Computed values

orthorhombic strontium carbonate (space group No. 40) was studied in r2SCAN+D4, where its average electron effective mass equals 1.31 m₀.

a (001)-oriented tetragonal ScY4La4 surface (space group No. 139) (10.1 Å film) was studied in PBEsol, where its average DOS within approximately ±0.2 eV of the Fermi level equals 1.839 states/eV per atom.